formula & space group & case & functional & remark & result \\
\hline
Mg₃ZnSeTe₃ & #8 & +0.75% biaxial strain parallel to (100) & PBEsol & - & calculated bandgap 1.54 eV \\
YHfNbO₆ & #163 & - & PBEsol & - & lowest zone-centre optic mode frequency (negative when imaginary) 54.53 cm-1; orientationally averaged electronic relative permittivity εr,∞ 4.808; n_avg (long-wavelength limit, mean over directions) 2.193; refractive index difference ne − no -0.256 \\
Zn₂CdSe₂Te & #36 & - & PET-MAD-S 1.6 (machine-learned potential) & - & average volume per atom 26.4 Å3/atom \\
RaZrO₃ & #221 & - & HSE06 & doubtful: it includes the strain energy of another functional's geometry & ΔEf -3.33 eV atom⁻¹ \\
AlNbO₄ & #65 & - & SCAN+rVV10 & - & orientationally averaged effective hole mass (harmonic average) 1.617 m_0; energy relative to the I4̄m2 phase -29.94 meV/atom \\
Ti₂ZnGa & #123 & - & LDA & - & average volume per atom 14.5 Å3/atom \\
SnVGe₂ & #26 & - & HSE06 & - & calculated bandgap 0.00 eV \\
Ga₃Al₄As₇ & #160 & - & PET-MAD-S 1.6+D3(BJ) (machine-learned potential) & - & bulk elastic modulus 69 GPa \\